Crystal; Symmetry; Case; Functional; Remark; Result
zincblende boron nitride; -; boron on the nitrogen site, charge -1, spin 1/2, about C3v symmetry, nucleus: B with 3 N at 1.55 Å and 1 B at 1.73 Å, 1.73 Å from the atom with the most spin; DD-PBE0 on HSE06 geometries; -; "¹¹B Fermi contact term A_iso 174 MHz; axial part b of the boron-11 hyperfine tensor (where A∥ = a + 2b) 29.4 MHz; boron-11 quadrupole coupling constant (QCC) 0.04 MHz; atomic spin population (Voronoi partitioning) 0.313 electrons"
4H-carborundum; P63mc; boron–magnesium defect pair (B_C–Mg_Si), 4H polytype, charge 0, spin 1/2, on the hexagonal site of Si and the quasi-cubic site of C, about C1 symmetry, nucleus: B with 3 Si at 1.93 Å and 1 Mg at 2.29 Å, part of the defect, 3.6 Å from the atom with the most spin; PBEsol on HSE06 geometries; this charge is never the stable one; "¹¹B Fermi contact term A_iso -0.98 MHz; axial part b of the boron-11 hyperfine tensor (where A∥ = a + 2b) 3.45 MHz; boron-11 quadrupole coupling constant (QCC) 4.69 MHz; atomic spin population (Voronoi partitioning) 0.035 electrons"
zircon-type hafnium orthosilicate; -; boron–phosphorus defect pair (B_Si–P_Si), charge +1, spin 1/2, about Cs symmetry, nucleus: B with 4 O at 1.45 to 1.62 Å, part of the defect, 1.62 Å from the atom with the most spin; r2SCAN on HSE06 geometries; in a test radical the isotropic part was over 25% off the all-electron value; "¹¹B Fermi contact term A_iso -16.0 MHz; axial part b of the boron-11 hyperfine tensor (where A∥ = a + 2b) 2.26 MHz"